First-principles data

KMn4As3 in R-3m / r2SCAN+rVV10 / m*_DOS,e: 10.81 m_e / m*_e along the lightest axis: 3.92 m_e / m*_e along the heaviest axis: 9.07 m_e / energy separation to the next conduction band at the CBM: 0.43 eV / density of states effective mass of holes m_dh: 1.91 m_e / minimum eigenvalue of the hole effective-mass tensor: 0.43 m_e
La₄AuO₄I₃ in No. 38 / r2SCAN meta-GGA / m*_DOS,e: 0.92 m_e / m*_e along the lightest axis: 0.54 m_e / m*_e along the heaviest axis: 1.35 m_e / energy separation to the next conduction band at the CBM: 0.76 eV / density of states effective mass of holes m_dh: 7.55 m_e / minimum eigenvalue of the hole effective-mass tensor: 2.50 m_e
Na2GeSeCl2 in Pmn21 / r2SCAN+rVV10 / m*_DOS,e: 0.84 m_e / m*_e along the lightest axis: 0.16 m_e / energy separation to the next conduction band at the CBM: 0.16 eV / density of states effective mass of holes m_dh: 0.51 m_e / minimum eigenvalue of the hole effective-mass tensor: 0.13 m_e / vertical energy spacing from the valence band edge to the next band below: 0.14 eV
K₂ZnGeO₄ in No. 82 / r2SCAN meta-GGA / m*_DOS,e: 0.41 m_e / m*_e along the lightest axis: 0.40 m_e / m*_e along the heaviest axis: 0.42 m_e / energy separation to the next conduction band at the CBM: 3.72 eV / density of states effective mass of holes m_dh: 6.23 m_e / minimum eigenvalue of the hole effective-mass tensor: 4.58 m_e
KFePdO₄ in No. 10 / r2SCAN meta-GGA / m*_DOS,e: 4.191 m_e / m*_e along the lightest axis: 1.709 m_e / energy separation to the next conduction band at the CBM: 0.62 eV / density of states effective mass of holes m_dh: 1.67 m_e / minimum eigenvalue of the hole effective-mass tensor: 0.757 m_e / maximum eigenvalue of the hole effective-mass tensor: 26.897 m_e
SrP2 in P21/c / r2SCAN meta-GGA / m*_DOS,e: 0.65 m_e / m*_e along the lightest axis: 0.30 m_e / m*_e along the heaviest axis: 1.04 m_e / energy separation to the next conduction band at the CBM: 0.28 eV / density of states effective mass of holes m_dh: 1.43 m_e / minimum eigenvalue of the hole effective-mass tensor: 0.55 m_e
SiS2-type BeBr₂ / r2SCAN+rVV10 / m*_DOS,e: 0.55 m_e / m*_e along the lightest axis: 0.49 m_e / m*_e along the heaviest axis: 0.63 m_e / energy separation to the next conduction band at the CBM: 0.12 eV / density of states effective mass of holes m_dh: 5.40 m_e / minimum eigenvalue of the hole effective-mass tensor: 2.20 m_e
AgI in No. 63 / r2SCAN+rVV10 / m*_DOS,e: 0.21 m_e / m*_e along the lightest axis: 0.19 m_e / m*_e along the heaviest axis: 0.28 m_e / energy separation to the next conduction band at the CBM: 0.94 eV / density of states effective mass of holes m_dh: 0.91 m_e / minimum eigenvalue of the hole effective-mass tensor: 0.34 m_e; vs experimental value: AgI (phase not stated): electron mass 0.53 m_e (weighted average over directions)
BaInSbO in Pmn21 / r2SCAN meta-GGA / m*_DOS,e: 0.48 m_e / m*_e along the lightest axis: 0.13 m_e / m*_e along the heaviest axis: 1.60 m_e / energy separation to the next conduction band at the CBM: 0.19 eV / density of states effective mass of holes m_dh: 1.44 m_e / minimum eigenvalue of the hole effective-mass tensor: 0.13 m_e
alpha-MnSe / r2SCAN+rVV10 / m*_DOS,e: 2.57 m_e / m*_e along the lightest axis: 1.20 m_e / m*_e along the heaviest axis: 1.20 m_e / energy separation to the next conduction band at the CBM: 0.41 eV / density of states effective mass of holes m_dh: 0.79 m_e / minimum eigenvalue of the hole effective-mass tensor: 0.36 m_e
Li₄GeO₄ in No. 63 / r2SCAN meta-GGA / m*_DOS,e: 0.58 m_e / m*_e along the lightest axis: 0.55 m_e / m*_e along the heaviest axis: 0.63 m_e / energy separation to the next conduction band at the CBM: 1.72 eV / density of states effective mass of holes m_dh: 4.98 m_e / minimum eigenvalue of the hole effective-mass tensor: 1.60 m_e
CdNiO₂ in No. 166 / r2SCAN+U / m*_DOS,e: 0.22 m_e / closest approach in energy of the next band to the lowest conduction band in the vicinity of the CBM: 2.26 eV / m*_e along the lightest axis: 0.22 m_e / m*_e along the heaviest axis: 0.24 m_e / energy separation to the next conduction band at the CBM: 2.50 eV / density of states effective mass of holes m_dh: 4.02 m_e
K2TeI6 in P21/c / r2SCAN+rVV10 / m*_DOS,e: 0.97 m_e / m*_e along the lightest axis: 0.57 m_e / m*_e along the heaviest axis: 1.17 m_e / energy separation to the next conduction band at the CBM: 0.02 eV / density of states effective mass of holes m_dh: 2.37 m_e / minimum eigenvalue of the hole effective-mass tensor: 0.87 m_e
InTe in No. 12 / r2SCAN+rVV10 / m*_DOS,e: 0.26 m_e / m*_e along the lightest axis: 0.23 m_e / m*_e along the heaviest axis: 0.37 m_e / energy separation to the next conduction band at the CBM: 0.82 eV / density of states effective mass of holes m_dh: 1.46 m_e / minimum eigenvalue of the hole effective-mass tensor: 0.66 m_e; vs experimental value: InTe (tetragonal, I4/mcm): electron mass 0.09 m_e, hole mass 0.26 m_e
beta-GaS in No. 194 / r2SCAN+rVV10 / m*_DOS,e: 1.72 m_e / m*_e along the lightest axis: 0.48 m_e / m*_e along the heaviest axis: 0.69 m_e / energy separation to the next conduction band at the CBM: 0.28 eV / density of states effective mass of holes m_dh: 1.15 m_e / minimum eigenvalue of the hole effective-mass tensor: 0.21 m_e
La₂ZnSnO₆ in No. 148 / r2SCAN meta-GGA / m*_DOS,e: 0.56 m_e / m*_e along the lightest axis: 0.43 m_e / m*_e along the heaviest axis: 0.65 m_e / energy separation to the next conduction band at the CBM: 0.73 eV / density of states effective mass of holes m_dh: 7.31 m_e / minimum eigenvalue of the hole effective-mass tensor: 1.09 m_e
Tl₂SnAs₂Se₆ in No. 147 / r2SCAN meta-GGA / m*_DOS,e: 0.40 m_e / m*_e along the lightest axis: 0.36 m_e / m*_e along the heaviest axis: 0.42 m_e / energy separation to the next conduction band at the CBM: 1.26 eV / density of states effective mass of holes m_dh: 3.57 m_e / minimum eigenvalue of the hole effective-mass tensor: 0.79 m_e
Tl₄SrSe₃ in No. 140 / r2SCAN+rVV10 / m*_DOS,e: 0.36 m_e / m*_e along the lightest axis: 0.14 m_e / m*_e along the heaviest axis: 0.26 m_e / energy separation to the next conduction band at the CBM: 0.88 eV / density of states effective mass of holes m_dh: 0.23 m_e / minimum eigenvalue of the hole effective-mass tensor: 0.12 m_e
TlCuZrS₃ in No. 63 / r2SCAN meta-GGA / m*_DOS,e: 1.39 m_e / m*_e along the lightest axis: 0.33 m_e / m*_e along the heaviest axis: 5.03 m_e / energy separation to the next conduction band at the CBM: 0.21 eV / density of states effective mass of holes m_dh: 1.78 m_e / minimum eigenvalue of the hole effective-mass tensor: 0.34 m_e
PbYCuSe₃ in No. 63 / r2SCAN meta-GGA / m*_DOS,e: 2.29 m_e / m*_e along the lightest axis: 0.46 m_e / m*_e along the heaviest axis: 1.39 m_e / energy separation to the next conduction band at the CBM: 0.71 eV / density of states effective mass of holes m_dh: 1.53 m_e / minimum eigenvalue of the hole effective-mass tensor: 0.56 m_e
In2Te3S2 in Cmc21 / r2SCAN+rVV10 / m*_DOS,e: 0.90 m_e / m*_e along the lightest axis: 0.30 m_e / m*_e along the heaviest axis: 1.81 m_e / energy separation to the next conduction band at the CBM: 0.42 eV / density of states effective mass of holes m_dh: 2.02 m_e / minimum eigenvalue of the hole effective-mass tensor: 0.19 m_e
CdGeO₃ ilmenite in No. 148 / r2SCAN meta-GGA / m*_DOS,e: 0.23 m_e / m*_e along the lightest axis: 0.22 m_e / m*_e along the heaviest axis: 0.24 m_e / energy separation to the next conduction band at the CBM: 4.30 eV / density of states effective mass of holes m_dh: 11.23 m_e / minimum eigenvalue of the hole effective-mass tensor: 2.32 m_e
spinel ZnAl₂S₄ / r2SCAN+rVV10 / m*_DOS,e: 0.89 m_e / m*_e along the lightest axis: 0.43 m_e / m*_e along the heaviest axis: 0.43 m_e / energy separation to the next conduction band at the CBM: 0.00 eV / density of states effective mass of holes m_dh: 5.57 m_e / minimum eigenvalue of the hole effective-mass tensor: 0.73 m_e
La₂SnS₅ in No. 55 / r2SCAN meta-GGA / m*_DOS,e: 0.19 m_e / m*_e along the lightest axis: 0.21 m_e / m*_e along the heaviest axis: 0.22 m_e / energy separation to the next conduction band at the CBM: 0.93 eV / density of states effective mass of holes m_dh: 1.24 m_e / minimum eigenvalue of the hole effective-mass tensor: 0.48 m_e